Computed values

anatase TiO2 (I41/amd), Al on Ti's site next to N on O's site, charge +1, spin 1/2, about Cs symmetry, nucleus: Ti with 5 O at 1.87 to 2.02 Å and 1 N at 1.95 Å, 1.95 Å from the atom with the most spin; HSE06; ⁴⁷Ti Fermi contact term a_iso 4.83 MHz; ⁴⁷Ti anisotropic hyperfine coupling b (A∥ = a + 2b) 0.67 MHz; quadrupole coupling constant eQV_zz/h for titanium-47 32.2 MHz; EFG asymmetry (Vxx − Vyy)/Vzz 0.68; N↑ − N↓ in the atom's Voronoi cell 0.005 electrons; l = 0 projected spin population in the atom's PAW sphere -0.001 electrons